Computed values

Formula & Symmetry & System & Theory & Remark & Result \\
\hline
amorphous In-Ga-Zn oxide (In:Ga:Zn = 1:1:2) & - & Ga atom (bonded to 4 O at 1.82 to 1.91 Å), defect-free, quenched sample 2 & HSE06 on r²SCAN geometries & such values missed their lab check; a learned potential made the glass; the sign means little, as η is near 1 & quadrupole coupling C_Q of ⁷¹Ga -13.4 MHz \\
substrate-free HfO₂ film 16 cation layers thick, cut parallel to the (100) plane of the tetragonal P42/nmc crystal & - & indices defined for lattice constants 3.6, 3.6, 5.2 Å, nothing adsorbed & r²SCAN+rVV10 & not checked against measurements & effective coordination number in cation layer 1 (counted from the surface, mean of both faces) 5.7; effective coordination number in cation layer 2 (counted from the surface, mean of both faces) 6.6; effective coordination number in cation layer 3 (counted from the surface, mean of both faces) 6.2; effective coordination number in cation layer 4 (counted from the surface, mean of both faces) 6.6; effective coordination number in cation layer 5 (counted from the surface, mean of both faces) 6.3; effective coordination number in cation layer 6 (counted from the surface, mean of both faces) 6.8 \\
a shorted capacitor of wurtzite AlN (0001) between MoSi2(110) electrodes & - & 8 cation planes thick, tetragonal MoSi2 strained to fit the film, abrupt single-domain model & HSE06 band edges on the r²SCAN+rVV10 line-up & this method missed its lab check; an electrode reconstructed & electron barrier (interface that the polarization points away from) 2.88 eV; electron barrier (interface that the polarization points toward) 2.81 eV; hole barrier (interface that the polarization points away from) 2.78 eV; hole barrier (interface that the polarization points toward) 2.86 eV \\
α-quartz silicon(IV) oxide & P3₂21, trigonal & Al_{Si}–C_{Si} complex, charge +1, spin 1, about C1 symmetry, nucleus: Si with 4 O at 1.59 to 1.68 Å, 4.41 Å from the atom with the most spin & HSE & the isotropic part lacks core polarization & principal ²⁹Si hyperfine value (smallest in size) 13.4 MHz; principal ²⁹Si hyperfine value (middle in size) 14.1 MHz; principal ²⁹Si hyperfine value (largest in size) 14.9 MHz \\
third transition state in the aqueous cleavage of the P-O bond of PO(OH)2-OPO(OH)2 (a cluster model of phosphosilicate glass) by HF with H3O⁺ & - & 3 further explicit waters, etchant at 1 mol/L, its parts already together, associative path; at this point: P-O breaks and H transfer & ωB97M-V/SMD//B3LYP-D4 & - & P-O Wiberg bond order (bond to the leaving group) 0.25; intrinsic atomic orbital charge on the central P 2.32 e; intrinsic atomic orbital charge on the leaving O -1.04 e \\
hydroxyl-terminated α-Al₂O₃(0001) at a bridging OH coverage of 15.3 nm⁻² & - & surface Al atom (bonded to 5 O; 1.4 Å below the adsorbate-free surface's top heavy atom) beside intact adsorbed SnF4, coverage 0.73 × 10¹⁴ cm⁻² & HSE06 ΔSCF on r²SCAN+rVV10 geometries & its lab check passed, but had no case like this; its calibration, in a metal, may not carry over; at best metastable, as a reacted form is lower; a bond of the surface opens & core-level Al 2p3/2 binding energy (from the vacuum level of the adsorbate-free surface, calibrated to one measured line) 77.89 eV \\
CH₃Cl adsorbed on the TiSi₂ (131) facet terminated by silicon and titanium (C54 structure, a axis shortest, c axis longest) & - & - & r²SCAN+rVV10//rev-vdW-DF2 & the same calculation in rev-vdW-DF2 missed its lab check on binding energies & harmonic free energy of adsorption at 10 Pa (200 °C) 0.10 eV; harmonic free energy of adsorption at 10 Pa (300 °C) 0.32 eV; harmonic free energy of adsorption at 10 Pa (400 °C) 0.53 eV \\
D022 TaPd3 & I4/mmm & (110) top surface, current along [1-11], single crystal with fully diffuse surfaces & r²SCAN + a Boltzmann size-effect model & not checked against measurements; its bulk resistivity comes from a calculation that missed its lab check & square-wire resistivity at 295 K (5 nm wide) 44.4 μΩ cm; square-wire resistivity at 295 K (10 nm wide) 27.8 μΩ cm; square-wire resistivity at 295 K (20 nm wide) 19.3 μΩ cm \\
bare Ru(0001) & - & band of the in-plane vibration of H bonded to three Ru (the lower in wavenumber of 2 such; one mode per cell) at the reacting site after the step aniline → NHPh* + H* (aniline dissociates at a bond to H), 1.0 nm² cell & rev-vdW-DF2 & such values missed their lab check in r2SCAN+rVV10; the product may have lower forms & harmonic wavenumber 737 cm-1 \\
bond cleavage in CH₃NH₂* yielding CH₂NH₂* and H* on the Mo/N-terminated (001) facet of β-phase Mo₂N & - & - & harmonic transition-state theory on RPBE//rev-vdW-DF2 & the program warned about an electronic state & log10 of the backward rate constant in s⁻¹ (300 °C, per site at unit coverages) 4.2 \\
cleavage of the Ge–Si bond by aqueous HF₂⁻ in the GeH(GeH₃)₂-SiH₃ cluster model of SiGe & - & explicit solvation by 3 extra waters, 1 molar etchant, direct channel, not via an adduct & B3LYP-D4/C-PCM & this method missed its lab check; ωB97M-V's barriers for Ge and SiGe are far above those from measured etch rates & Gibbs energy rise at 25 °C (between the two points that set ωB97M-V's barrier) 184.3 kJ/mol \\
CH2CH(CH)O adsorbed on Mo(111) & - & - & r²SCAN+rVV10//rev-vdW-DF2 & the same calculation in rev-vdW-DF2 missed its lab check & formation energy (against CH4(g), H2O(g) and H2(g)) 2.02 eV \\
on Rh(211), the step SiHOC(CH₃)(CHC(CH₃)(O))(a) → acac(a) + SiH(a) & - & acac: acetylacetonate & harmonic transition-state theory on rev-vdW-DF2 & this method missed its lab check on barriers; a bond is so stretched that an adsorbate may be little more than its pieces & log10 of the forward rate constant in s⁻¹ (200 °C) 9.1; log10 of the forward rate constant in s⁻¹ (300 °C) 9.8; log10 of the forward rate constant in s⁻¹ (400 °C) 10.3 \\
amorphous InGaZnO4 & - & O atom (neighbours Ga at 1.97 Å (which has 4 O), Zn at 2.03 Å (5 O), In at 2.09 Å (5 O), In at 2.33 Å (4 O); 2.39 Å from the defect) at an O vacancy (charge 0; the missing O was bonded to 1 In, 2 Ga and 1 Zn; nearest metals In at 1.6 Å, Zn at 2.0 Å, Ga at 2.3 Å, Ga at 2.5 Å and Ga at 2.8 Å), 1 eV broadening, energy scale calibrated to ZnO's measured peak & LAK with a full core hole on r²SCAN geometries & not checked against measurements; a learned potential made the glass & peak cross-section of the O K-edge absorption (1st of 3 peaks) 1.10 Mb; peak cross-section of the O K-edge absorption (2nd of 3 peaks) 0.52 Mb; peak cross-section of the O K-edge absorption (3rd of 3 peaks) 0.62 Mb \\
clean In₂O₃(111), bixbyite (D5_3) structure & - & reaction InCl3(NH3)* + 3 H* (on O) → In vacancy holding 3 H + InCl3(NH3)(g) at a top In atom (originally bonded to 5 O), 1.78 nm² supercell & HSE06-D3(BJ)//r²SCAN+rVV10 & not checked against measurements; a state may be metastable; the last uptake includes an O atom's return to its site & desorption energy of the etch product 3.03 eV \\
vitreous AlN & - & reaction Al-N + HBr → Al-Br + H-N of one molecule with one Al-N bond, at one 2.06 Å bond picked as typical, with the attacked Al bonded to 4 N, and the leaving N to 5 Al at angles of 90°, 96°, 110° and 154° to the bond, before the molecule comes & r²SCAN+rVV10 & a learned potential made the glass & Bader charge of the attacked Al 2.39 e; Bader charge of the leaving N -2.44 e \\
Al (aluminium) & Fm-3m, cubic & fluorine interstitial migration, at 1 bar F₂, assuming a dilute solution and no compound formation & PBEsol + harmonic transition-state theory on rescaled r²SCAN geometries and vibrations & not checked against measurements; beyond the dilute limit, so only a formal value & log10 of the permeability in atoms/(m s) (100 °C) 39.8; log10 of the permeability in atoms/(m s) (400 °C) 30.3; log10 of the permeability in atoms/(m s) (800 °C) 26.0 \\
amorphous phase of In-Ga-Zn-O with 10:1:1 cation stoichiometry & - & O atom (bonded to 3 In and 1 Zn; 3.30 Å from the defect) at an O vacancy holding two H (charge +2; as one H on metal and a hydroxyl; the missing O was bonded to 4 In; nearest metals In at 2.1 Å, In at 2.2 Å, In at 2.3 Å, In at 2.3 Å and In at 3.4 Å) & LAK on r²SCAN geometries & such values missed their lab check; a learned potential made the glass & quadrupole coupling C_Q of ¹⁷O 1.98 MHz \\
gaseous MoH(CO) & - & name: carbonylhydridomolybdenum & B2GP-PLYP-D3(BJ)//ωB97X-D3(BJ) & not checked against measurements; a ground state's spin is unsure; spin-contaminated & adiabatic electron affinity 0.89 eV; anion vertical detachment energy 1.21 eV \\
Sb adsorbed on free-standing monolayer 1T-PtS₂ & - & - & HSE & - & most stable charge with Fermi level in mid gap 0.00 e; highest stable charge 1 e; lowest stable charge -1 e \\
barium and tantalum co-doped tetragonal-phase ZrO₂ (P42/nmc), at 3.12% and 6.25% of cation sites, respectively & - & fully relaxed, single Zr₂₉Ta₂BaO₆₄ SQS & LDA & not checked against measurements & shortest edge of the pseudocubic cell 5.060 Å; middle edge of the pseudocubic cell 5.060 Å; longest edge of the pseudocubic cell 5.132 Å \\
amorphous In-Ga-Zn oxide (In:Ga:Zn = 3:1:1) & - & O atom (bonded to 2 In and 1 Ga at 1.81 to 2.23 Å), defect-free, quenched sample 3 & LAK on r²SCAN geometries & such values missed their lab check; a learned potential made the glass & quadrupole coupling C_Q of ¹⁷O 4.58 MHz \\
Al7BN8 & Cm & Mg on Al's site, an ordered alloy, on the 4b site with 4 N neighbours at a mean 1.90 Å & r²SCAN with HSE06 band edges & the host's gap may be too narrow; this method missed its lab check & transition level above valence band (+2/-1) 1.12 eV; transition level below conduction band (+2/-1) 3.97 eV \\
amorphous phase of In-Ga-Zn-O with 1:3:6 cation stoichiometry & - & In atom (bonded to 5 O at 2.06 to 2.19 Å), quenched sample no. 4, free of defects & HSE06 on r²SCAN geometries & such values missed their lab check, which had only other elements; a learned potential made the glass & quadrupole coupling C_Q of ¹¹⁵In 213 MHz \\
ZB indium monophosphide & - & point defect Inᵢ, charge +2, spin 1/2, about Td symmetry, nucleus: P with 4 In at 2.52 to 2.57 Å, 4.96 Å from the atom with the most spin, mean of 12 alike & HSE & - & net spin on the atom (in its Voronoi cell) 0.003 electrons; net p spin on the atom (in its PAW sphere) 0.001 electrons \\
the gas-phase dissociation Ti(MeCp)F3 → Ti(MeCp)F2 + F & - & - & B2GP-PLYP-D3(BJ)//ωB97X-D3(BJ) & not checked against measurements & bond dissociation energy at 0 K 5.43 eV \\
the aqueous cleavage of the Ge-O bond of Ge(OH)3-OSiH3 (a cluster model of SiGe's oxide) by HF with H3O⁺ & - & 3 further explicit waters, etchant at 1 mol/L, its parts already together, associative path & ωB97M-V/SMD//B3LYP-D4 & this method missed its lab check & electronic energy of the product complex relative to the separated reactants -51.8 kJ/mol \\
gaseous InMe(OSiMe3) & - & name: methyl(trimethylsiloxo)indium & ωB97M-V//ωB97X-D3(BJ) & not checked against measurements & vertical ionization energy 7.55 eV; adiabatic ionization energy 6.39 eV; vertical electron affinity 1.49 eV; adiabatic electron affinity 1.95 eV; anion vertical detachment energy 2.29 eV \\
interstitial C at the (211) twin boundary in θ-CuAl2 & - & 1.36 solute atoms/nm² & LAK + Landauer transport & the same calculation in r2SCAN missed its lab check on pure metals' clean boundaries; may include another fault beside the boundary; may not be converged & specific resistance added to the clean boundary's 0.108 fΩ m²; specific resistance 1.06 fΩ m²; mean electron reflection probability 49.6 %; Landauer conductance per area 0.4699 ×10¹⁵ S/m² \\
NH₂/NH-terminated amorphous Si₃N₄ (4.3 NH₂/nm², 4.3 NH/nm²) & - & reaction [C2H3O2]* + Ru(chd)(CO)3 → [C2H3O2]Ru(chd)(CO)2* + CO (Ru(chd)(CO)3 = tricarbonyl(1,3-cyclohexadiene)ruthenium) at a full inhibitor layer of acetic acid (bound by AcOH + NH2* → C2H3O2* + NH3; 4.3 per nm²), less one molecule per cell,, surface cell area 1.16 nm² & optB88-vdW//r²SCAN+rVV10 & not checked against measurements; its edge-sharing tetrahedra may be unusually reactive; one patch of a glass that a learned potential made; the separated products may be too high; the slab has a lower form & reaction energy (from the separated reactants to the separated products) 0.73 eV \\
amorphous phase of In-Ga-Zn-O with 4:2:3 cation stoichiometry & - & O atom (bonded to 3 In; 3.91 Å from the defect) at an O vacancy holding two H (charge +2; as one H on metal and a hydroxyl; the missing O was bonded to 3 In; nearest metals In at 2.0 Å, In at 2.2 Å, In at 2.2 Å, Ga at 3.0 Å and Zn at 3.1 Å) & r²SCAN & not checked against measurements; a learned potential made the glass; without the cell's charged background, about 0.2 eV higher per unit of positive charge; with the core hole its sign may differ & initial-state O 1s binding-energy shift (relative to its element's mean in the defect-free film) -0.18 eV; initial-state O 1s binding-energy shift (relative to the same atom without the defect) 0.07 eV \\
the gas-phase dissociation n-C4H10 → CH3CHCH2CH3 + H & - & parent molecule: butane & B2GP-PLYP-D3(BJ)//ωB97X-D3(BJ) & not checked against measurements & bond dissociation energy at 0 K 4.07 eV \\